Crystal, Space group, Case, Theory, Remark, Result
h-boron nitride, -, substitutional tantalum on the boron site, DD-RSH-CAM, -, emission FWHM at 300 K for hole capture in charge state 0 0.59 eV
monoclinic ZrO2, P21/c, B on Zr's site, DD-RSH-CAM, this method missed its lab check on levels, photoluminescence linewidth at 300 K for recombination of a conduction-band electron with the defect in charge state 0 0.78 eV
alpha-quartz SiO2, P3221, Re on Si's site, DD-RSH-CAM, -, emission FWHM at 300 K for hole capture in charge state 0 0.89 eV
YAG (Y3Al5O12), Ia-3d, "W on Al's site, on the 16a site with 6 O neighbours at a mean 1.92 Å", DD-RSH-CAM, -, emission FWHM at 300 K for hole capture in charge state +1 0.78 eV
Al₇ScN₈, Cm, "substitutional tantalum on the aluminum site, an ordered alloy, on the 2a site with 4 N neighbours at a mean 1.91 Å", HSE06, -, emission FWHM at 300 K for hole capture in charge state +1 0.63 eV
wurtzite GaN, P63mc, Mg on Ga's site, DD-RSH-CAM, this method missed its lab check on levels, photoluminescence linewidth at 300 K for recombination of a conduction-band electron with the defect in charge state 0 0.48 eV
Al7BN8, Cm, "Sb on Al's site, an ordered alloy, on the 4b site with 4 N neighbours at a mean 1.90 Å", DD-RSH-CAM, a charge may not be stable, emission FWHM at 300 K for hole capture in charge state +1 0.80 eV
β-Ga2O3, C2/m, "Zn on Ga's site, on the 4i site with 4 O neighbours at a mean 1.85 Å", HSE06, a lower state may be missing; not checked against measurements, photoluminescence linewidth at 300 K for recombination of a conduction-band electron with the defect in charge state 0 0.68 eV
Al₇GaN₈, Cm, "substitutional magnesium on the gallium site, an ordered alloy", DD-RSH-CAM, this method missed its lab check on levels, photoluminescence linewidth at 300 K for recombination of a conduction-band electron with the defect in charge state 0 0.63 eV
2H-molybdenum disulfide, -, substitutional bromine on the sulfur site, HSE06, this method missed its lab check on levels, emission FWHM at 300 K for hole capture in charge state 0 0.25 eV
Al₃YN₄, Cm, "boron at an interstitial site, an ordered alloy", HSE06, a lower state may be missing; a charge may not be stable; this method missed its lab check on levels, emission FWHM at 300 K for hole capture in charge state 0 0.78 eV
cubic boron arsenide, -, nitrogen at an interstitial site, DD-RSH-CAM, a lower state may be missing; this method missed its lab check on levels, emission FWHM at 300 K for hole capture in charge state -1 0.25 eV
C, Fd-3m, interstitial Li, DD-RSH-CAM, the carriers may be the host's own; a lower state may be missing; this method missed its lab check on levels, emission FWHM at 300 K for hole capture in charge state 0 0.82 eV
monoclinic arsenic triselenide, -, "substitutional antimony on the selenium site, on the 4e site with 2 As neighbours at a mean 2.45 Å", DD-RSH-CAM, this method missed its lab check on levels, emission FWHM at 300 K for hole capture in charge state -1 0.21 eV
tetragonal BaTiO3, P4mm, interstitial Na, DD-RSH-CAM, the perfect host is probably unstable at 0 K; a lower state may be missing; this method missed its lab check on levels, emission FWHM at 300 K for hole capture in charge state 0 0.77 eV
1T-HfS2, P-3m1, Nb on Hf's site, HSE06, this method missed its lab check on levels, emission FWHM at 300 K for hole capture in charge state 0 0.33 eV
zinc-blende InP, F-43m, Pt on In's site, DD-RSH-CAM, -, emission FWHM at 300 K for hole capture in charge state -1 0.24 eV
periclase (magnesium oxide), -, substitutional lead on the magnesium site, DD-RSH-CAM, a charge may not be stable, emission FWHM at 300 K for hole capture in charge state +1 0.85 eV
4H-silicon carbide, -, "substitutional lanthanum on the silicon site, on the 2a site with 4 C neighbours at a mean 1.88 Å", DD-RSH-CAM, this method missed its lab check on levels, photoluminescence linewidth at 300 K for recombination of a conduction-band electron with the defect in charge state 0 0.45 eV
cubic scandium oxide, -, "substitutional copper on the scandium site, on the 8a site with 6 O neighbours at a mean 2.12 Å", HSE06, this method missed its lab check on levels, emission FWHM at 300 K for hole capture in charge state -2 0.80 eV
monoclinic HfO2, P21/c, "N on O's site, on the 4e site with 3 Hf + 1 O neighbours at a mean 2.19 Å", DD-RSH-CAM, this method missed its lab check on levels, photoluminescence linewidth at 300 K for recombination of a conduction-band electron with the defect in charge state 0 0.68 eV
rutile germanium dioxide, P4₂/mnm, substitutional carbon on the oxygen site, HSE06, -, emission FWHM at 300 K for hole capture in charge state -1 0.64 eV
β-silicon nitride, -, substitutional rhodium on the silicon site, DD-RSH-CAM, -, emission FWHM at 300 K for hole capture in charge state -2 0.69 eV
α-alumina, R-3c, substitutional nitrogen on the oxygen site, HSE06, not checked against measurements, photoluminescence linewidth at 300 K for recombination of a conduction-band electron with the defect in charge state 0 0.89 eV
B3 aluminum phosphide, -, titanium at an interstitial site, HSE06, a lower state may be missing; this method missed its lab check on levels, photoluminescence linewidth at 300 K for recombination of a conduction-band electron with the defect in charge state +2 0.25 eV
CuAu-ordered AlGaAs₂, -, "substitutional silver on the gallium site, an ordered alloy", HSE06, -, photoluminescence linewidth at 300 K for recombination of a conduction-band electron with the defect in charge state -1 0.21 eV
wurtzite CdSe, P63mc, interstitial Mo, DD-RSH-CAM, a lower state may be missing; this method missed its lab check on levels, photoluminescence linewidth at 300 K for recombination of a conduction-band electron with the defect in charge state +3 0.42 eV
hexagonal lanthanum oxide, P-3m1, substitutional rhenium on the lanthanum site, HSE06, -, photoluminescence linewidth at 300 K for recombination of a conduction-band electron with the defect in charge state +3 0.81 eV
rutile titanium dioxide, P4₂/mnm, substitutional arsenic on the titanium site, DD-RSH-CAM, a charge may not be stable; this method missed its lab check on levels, emission FWHM at 300 K for hole capture in charge state 0 0.70 eV
zinc blende ZnSe, F-43m, substitutional ruthenium on the zinc site, DD-RSH-CAM, -, emission FWHM at 300 K for hole capture in charge state -1 0.26 eV
disilicon dinitride oxide (Si₂ON₂), Cmc2₁, substitutional silver on the silicon site, HSE06, -, photoluminescence linewidth at 300 K for recombination of a conduction-band electron with the defect in charge state -1 0.64 eV
GeSi3, P-4m2, "Li on Si's site, an ordered alloy, on the 2g site with 2 Si + 2 Ge neighbours at a mean 2.38 Å", HSE06, a charge may not be stable; this method missed its lab check on levels, emission FWHM at 300 K for hole capture in charge state -1 0.25 eV